Computed values

At the HSE level, ZrSi2C3 (Imm2) (-3% uniaxial strain along [010]) shows a calculated VBM–CBM gap of 1.26 eV.
According to HISS, La4O (Pm-3m) (-2.4% biaxial strain in the (110) plane, other dimensions held) has a calculated VBM–CBM gap of 0.00 eV.
According to HISS, Nb₃CON (Imm2, No. 44) has a calculated VBM–CBM gap of 0.00 eV.
At the LDA+SOC level, ZrAuCuSn (Pmmm) shows a calculated VBM–CBM gap of 0.00 eV.
According to PBE0+SOC, Ga₇P₅As₂ (R3m, No. 160) has a calculated VBM–CBM gap of 2.50 eV.
According to r²SCAN, In₆PAs₂Sb₃ (P3m1, No. 156) has a calculated VBM–CBM gap of 0.00 eV.
At the HSE level, AgSbSn (Amm2, No. 38) shows a calculated VBM–CBM gap of 0.00 eV.
According to PBE0+SOC, monoclinic AlNbO₄ (C2/m, No. 12) (+3% [010] uniaxial strain) has a calculated VBM–CBM gap of 5.79 eV.
At the rVV10 level, HfPt2S3Se3 (P3m1) shows a calculated VBM–CBM gap of 0.23 eV.
At the mBEEF level, Ta₃Cu (Cmmm, No. 65) shows a calculated VBM–CBM gap of 0.00 eV.
At the PBE0 level, ZnHgTe₂ (P3m1, No. 156) shows a calculated VBM–CBM gap of 1.29 eV.
According to HSE, CaAu₂Ge₂ (I4/mmm, No. 139) has a calculated VBM–CBM gap of 0.00 eV.
At the PBEsol+SOC level, MoVS₂Se₂ (P3m1, No. 156) (at 4 GPa) shows a calculated VBM–CBM gap of 0.00 eV.
At the HSE level, Zr₂WMo₃N₆ (P312, No. 149) shows a calculated VBM–CBM gap of 0.00 eV.
At the HSE level, La₃AuAl₃Si₂ (P-62m, No. 189) shows a calculated VBM–CBM gap of 0.00 eV.
According to PBE0, Zn₂SnSeS₃ (Cm, No. 8) has a calculated VBM–CBM gap of 3.29 eV.